compound & space group & method & density [g/cm³] & energy above competing phases [meV/atom] & cohesive energy [eV/atom] & states at Fermi level [per eV per atom] \\
\hline
LiSbS & P4/nmm & r2SCAN+rVV10 & 3.93 & 39 & 3.32 & 0.08 \\